DFT results

formula	system	method	remark	E^f (q = +1) [eV]
near-interfacial oxygen vacancy in the SiO2/Si(111) system	2.2 Å into the amorphous SiO2 from interface 2, at a site bonded to 2 Si, Fermi level at the VBM of Si, against O2 molecules	DFT-r2SCAN	one site in one model; the carrier is trapped on other atoms nearby; its rebonding leaves an atom further out short of a bond; not checked against measurements	6.35